DFT results

gas-phase ligand-exchange TS for GeH(CH2CH3)3 + Zn(C2H5)2 → Ge(CH2CH3)4 + ZnH(C2H5), singlet path by ωB97X-D3(BJ) -> distance between the Ge and H atoms of the bond being broken 1.94 Å, Ge-H Mayer bond order (breaking bond) 0.25, distance between the Zn and C atoms of the bond being broken 2.13 Å, Zn-C Mayer bond order (breaking bond) 0.57, forming Ge–C bond length 2.50 Å, Mayer bond index for the forming Ge-C bond 0.36
the second transition state in the aqueous cleavage of the Ge-H bond of Ge(SiH3)3-H (a cluster model of SiGe) by NH2O⁻, 3 further explicit waters, etchant at 1 mol/L, associative path; at this point: Ge-H breaks and H transfer by B3LYP-D4/C-PCM -> distance between the central Ge and the leaving H 2.252 Å, absolute value of the imaginary frequency 707 cm-1